compound	symmetry	functional	crystal density [g/cc]	decomposition energy (negative if stable) [meV per atom]	E_coh [eV per atom]
α-BaZn₂As₂	Pnma	r²SCAN+rVV10	6.09	-121	3.19